| Crystal | System | Method | Remark | Result |
|---|---|---|---|---|
| H interstitial near the Al2O3/Al0.25Ga0.75N(0001) interface | 5.0 Å into the Al0.25Ga0.75N from interface 2, the N face, (000-1), of Al0.25Ga0.75N against Al2O3, bonded to 1 Ga + 1 N at charge +1, bonded to 1 Al + 2 Ga at charge -1 | TASK | one site in one model; a metastable level in HSE06; the same calculation in HSE06 missed its lab check | trap energy E_T − E_V for the +1/0 transition, with respect to the Al0.25Ga0.75N valence band 3.34 eV; trap energy E_T − E_V for the 0/-1 transition, with respect to the Al0.25Ga0.75N valence band 1.52 eV |
| N vacancy near the interface of Si3N4 on the polar faces of Al0.25Ga0.75N | 2.3 Å into amorphous Si3N4 from interface 2 (N face, (000-1), of Al0.25Ga0.75N), site bonded to 3 Si | DFT (r2SCAN) | one site in one model; a metastable level in HSE06; the defect moves or rebonds away from this site; a nearby site is lower; a lower state of another sort isn't counted; not converged with the cell's size; the same calculation in HSE06 missed its lab check | trap energy E_T − E_V for the +2/+1 transition, with respect to the Al0.25Ga0.75N valence band 1.60 eV |